Calculated properties

formula & system & theory & remark & ¹⁷O C_Q [MHz] \\
\hline
amorphous InGaZnO4 (cooled at 3 K/ps) & O atom (bonded to 3 In and 1 Zn; 3.22 Å from the defect) at interstitial H (charge +1; as a hydroxyl; nearest metals Ga at 2.5 Å, Ga at 2.5 Å, In at 2.7 Å, In at 2.7 Å and In at 3.0 Å) & HSE06 on r2SCAN geometries & such values missed their lab check; a learned potential made the glass; the sign means little, as η is near 1 & 2.74 \\